First-principles data

DFT (PBEsol) predicts that GdZnTl in P6_3/mmc (-0.8% biaxial strain in the (0001) plane) (remark: doubtful) has a mean density of states in a window of roughly ±0.2 eV centred on EF of 0.530 states/eV per atom, a spin polarization near EF of -29.45 % and a strain-induced change in total energy of 1.579 meV per atom.
DFT (PBEsol) gives Hf2Ti2VN5 in Imm2 a mean density of states in a window of roughly ±0.2 eV centred on EF of 0.509 states/eV per atom and a spin polarization near EF of 6.23 %.
WC gives MoSiC2 in R3m a mean density of states in a window of roughly ±0.2 eV centred on EF of 0.394 states/eV per atom and an average Fermi velocity of 3.118 10⁵ m/s.
DFT (r2SCAN) predicts that BiRuO3 in Pm-3m has a mean density of states in a window of roughly ±0.2 eV centred on EF of 0.565 states/eV per atom, a spin polarization near EF of -75.40 % and a largest atomic spin magnetic moment of 0.871 μB.
DFT (LDA) predicts that InGaNAs in R3m (+1% biaxial strain in the (11-20) plane) has a mean density of states in a window of roughly ±0.2 eV centred on EF of 0.324 states/eV per atom and a mean in-plane normal stress in the tension-positive convention of 1.159 GPa.
DFT (PBE) gives PtCu2Ga2 in R3m (on the lattice of PtCu2Al2) a mean density of states in a window of roughly ±0.2 eV centred on EF of 0.419 states/eV per atom, an unscreened plasma energy averaged over polarisation directions of 6.553 eV, an intraband plasma frequency ωp (E ∥ ab) of 7.159 eV, an orientationally averaged ρλ figure of merit of 9.473 10⁻¹⁶ Ω m², a basal-plane ρλ of 7.719 10⁻¹⁶ Ω m² and a ρλ figure of merit for c-axis transport of 17.36 10⁻¹⁶ Ω m².
DFT (PBEsol) gives fcc tantalum metal a mean density of states in a window of roughly ±0.2 eV centred on EF of 1.203 states/eV per atom, an average Fermi velocity of 5.704 10⁵ m/s and a structural energy difference ΔE relative to the bcc phase of 261.0 meV per atom.
DFT (LDA) predicts that MoGeSi in I4mm (-2.4% biaxial strain in the (110) plane) (remark: doubtful) has a mean density of states in a window of roughly ±0.2 eV centred on EF of 0.099 states/eV per atom.
DFT (r2SCAN) gives Mg2Co3Cu3C2 in P-4m2 a mean density of states in a window of roughly ±0.2 eV centred on EF of 0.541 states/eV per atom.
DFT (r2SCAN) gives CeMo2CSi2 in P4/mmm (+0.5% biaxial strain in the (110) plane) (remark: doubtful) a mean density of states in a window of roughly ±0.2 eV centred on EF of 0.732 states/eV per atom.
DFT (LDA) gives Co4HfZrSi4 in C2/m (+2% biaxial strain in the (010) plane) a mean density of states in a window of roughly ±0.2 eV centred on EF of 0.541 states/eV per atom.
DFT (LDA) predicts that WAl in P4/mmm has a mean density of states in a window of roughly ±0.2 eV centred on EF of 0.535 states/eV per atom and an average Fermi velocity of 7.812 10⁵ m/s.
DFT (r2SCAN) gives niobium(IV) carbide in F-43m a mean density of states in a window of roughly ±0.2 eV centred on EF of 0.444 states/eV per atom and an average Fermi velocity of 5.828 10⁵ m/s.
rev-vdW-DF2 predicts that PbSiCSn in Pmm2 (+2% uniaxial strain along [010]) has a mean density of states in a window of roughly ±0.2 eV centred on EF of 0.285 states/eV per atom, an average Fermi velocity of 8.527 10⁵ m/s and a uniaxial stress σ (positive in tension) of 1.548 GPa.
LAK predicts that HfCo3B2 in P6/mmm (remark: doubtful) has a mean density of states in a window of roughly ±0.2 eV centred on EF of 0.346 states/eV per atom.
PW91 predicts that B2 NiAl in Pm-3m has a mean density of states in a window of roughly ±0.2 eV centred on EF of 0.422 states/eV per atom and an average Fermi velocity of 7.299 10⁵ m/s.
DFT (r2SCAN) predicts that AlSb in P4/mmm has a mean density of states in a window of roughly ±0.2 eV centred on EF of 0.505 states/eV per atom and an average Fermi velocity of 13.69 10⁵ m/s.
DFT (PBE) gives FeCo2Pd in P4mm (+2.4% biaxial strain in the (110) plane) a mean density of states in a window of roughly ±0.2 eV centred on EF of 0.863 states/eV per atom, an average Fermi velocity of 3.390 10⁵ m/s, a spin polarization near EF of -61.85 %, a largest atomic spin magnetic moment of 2.815 μB, a strain-induced change in total energy of 7.904 meV per atom and a mean in-plane normal stress in the tension-positive convention of 4.258 GPa.
DFT (PBEsol) gives hcp elemental tin a mean density of states in a window of roughly ±0.2 eV centred on EF of 0.501 states/eV per atom, an average Fermi velocity of 13.02 10⁵ m/s and an energy per atom referenced to the I4/mmm structure of -1.99 meV per atom.
AM05 predicts that Au3Sn in P-6m2 (at 10 GPa) has a mean density of states in a window of roughly ±0.2 eV centred on EF of 0.305 states/eV per atom and an average Fermi velocity of 11.38 10⁵ m/s.
DFT (PBEsol) predicts that TiWIrCu in P4mm has a mean density of states in a window of roughly ±0.2 eV centred on EF of 0.784 states/eV per atom and an average Fermi velocity of 2.239 10⁵ m/s.
DFT (PBE) gives a sheet of MnBiGaTe4 (on the lattice of MnBiInTe4) a mean density of states in a window of roughly ±0.2 eV centred on EF of 0.413 states/eV per atom, a spin polarization near EF of 21.97 % and a largest atomic spin magnetic moment of 4.062 μB.
DFT (PBEsol) gives strontium monosilicide in Cmcm a mean density of states in a window of roughly ±0.2 eV centred on EF of 0.390 states/eV per atom, an average Fermi velocity of 3.791 10⁵ m/s, an unscreened plasma energy averaged over polarisation directions of 2.553 eV and an orientationally averaged ρλ figure of merit of 34.11 10⁻¹⁶ Ω m².
DFT (PBE) gives NbWS4 in P-6m2 a mean density of states in a window of roughly ±0.2 eV centred on EF of 0.446 states/eV per atom.
WC gives HfWO5 in Pm (+3% biaxial strain in the (100) plane) (remark: doubtful) a mean density of states in a window of roughly ±0.2 eV centred on EF of 0.077 states/eV per atom.
DFT (LDA) gives YSb in P63/mmc a mean density of states in a window of roughly ±0.2 eV centred on EF of 0.197 states/eV per atom and an average Fermi velocity of 4.926 10⁵ m/s.
DFT (PBEsol) predicts that AuSn in Pm-3m has a mean density of states in a window of roughly ±0.2 eV centred on EF of 0.417 states/eV per atom, an average Fermi velocity of 12.88 10⁵ m/s, a G_Hill of 4.96 GPa, a Hill-averaged Young's modulus of 14.61 GPa and an energy per atom referenced to the P63/mmc structure of 159.6 meV per atom. Experiment gives AuSn (δ, P63/mmc) a Young's modulus of 71 GPa (polycrystal, resonance).
DFT (PBE) gives GaBBi2 in P3m1 (+0.8% biaxial strain in the (0001) plane) a mean density of states in a window of roughly ±0.2 eV centred on EF of 0.229 states/eV per atom and a mean in-plane normal stress in the tension-positive convention of 0.734 GPa.
RPBE gives TiVO4 in Cmmm (-1% uniaxial strain along [010]) a mean density of states in a window of roughly ±0.2 eV centred on EF of 0.522 states/eV per atom, a spin polarization near EF of 99.93 % and a largest atomic spin magnetic moment of 0.956 μB.
DFT (LDA) gives BaZrGe2 in Pmn2_1 (+2% uniaxial strain along [010]) a mean density of states in a window of roughly ±0.2 eV centred on EF of 0.603 states/eV per atom, a strain-induced change in total energy of 2.542 meV per atom and a uniaxial stress σ (positive in tension) of 1.808 GPa.
PW91 gives SnHfGe2 in P-4m2 (remark: doubtful) a mean density of states in a window of roughly ±0.2 eV centred on EF of 0.195 states/eV per atom.
DFT (PBE) predicts that TiTaAl2 in P4/mmm has a mean density of states in a window of roughly ±0.2 eV centred on EF of 0.625 states/eV per atom.